{"compound": "normal spinel magnesium aluminate", "system": "neutral Al vacancy, periodic cell with 28 atoms", "method": "LDA", "remark": "doubtful", "net spin magnetisation per cell [Bohr magnetons]": 3}
{"compound": "purple gold (AuAl2)", "system": "Cu-for-Au substitution, 1-in-16 replacement", "method": "r2SCAN", "a [Å]": 5.994, "average distance from the dopant site to its 8 nearest neighbors [Å]": 2.498, "volumetric strain based on volume per atom [%]": -0.784}
{"compound": "tetragonal TlGaSeTe", "space_group": "P4/mbm", "system": "(100) facet, 4.2 Å thick film", "method": "HSE06@PBE", "ionization energy [eV]": 5.74}
{"compound": "monoclinic PdNiSi2 (palladium nickel silicide)", "space_group": "P2_1/m", "method": "LDA", "N(E) within ~0.2 eV of E_F [states/eV per atom]": 0.310}
{"compound": "rhombohedral Sc2SeTe2", "space_group": "R-3m", "system": "2D sheet, 2-layer stack", "method": "PBE+D3(BJ)", "work function φ [eV]": 5.08}
{"compound": "orthorhombic Sn2SiGeO8", "space_group": "Pmmm", "method": "PBEsol", "remark": "doubtful: the cell and its end members may not have kept one structure", "ΔE_mix vs. Pmmm SnGeO4 and Pmmm SnSiO4 [meV/atom]": -2.725}
{"compound": "orthorhombic Li7Sn2 intermetallic", "space_group": "Cmmm", "system": "(100) facet, 9.7 Å thick film", "method": "r2SCAN", "work function φ [eV]": 2.78}
{"compound": "cubic molybdenum monocarbide (MoC)", "space_group": "F-43m", "system": "(110) facet, 6.6 Å thick film", "experiment": "MoC (phase not stated): work function = 3.8 eV", "method": "PBE", "work function φ [eV]": 5.08}
{"compound": "tetragonal KLaTiO4 (potassium lanthanum titanium oxide)", "space_group": "P4/nmm", "system": "(100) facet, 3.8 Å thick film", "method": "HSE06", "electron affinity (EA) [eV]": 1.28}
{"compound": "monoclinic zirconium tetrachloride (ZrCl4)", "space_group": "P2/c", "system": "neutral Cl vacancy (2-fold site), periodic cell with 30 atoms", "method": "SCAN", "net spin magnetisation per cell [Bohr magnetons]": 1, "highest spin magnetic moment among all atomic sites [Bohr magnetons]": 0.392}
{"compound": "monoclinic Zr6CN5", "space_group": "P2/m", "method": "r2SCAN", "N(E) within ~0.4 eV of E_F [states/eV per atom]": 0.290}
{"compound": "monoclinic Sr2ZrSnO6 (strontium zirconium tin oxide)", "space_group": "C2/m", "method": "PBE", "remark": "doubtful", "hole eff. mass (directional harmonic avg.) [mₑ]": 2.269}